Q: What does the Bethe-Salpeter equation (on r²SCAN's bands) give for NbInNa2S4 (I-42m)?
A: The binding energy of the lowest singlet exciton by the Bethe-Salpeter equation is 0.196 eV and the height of the first bright exciton above the lowest singlet is 29 meV.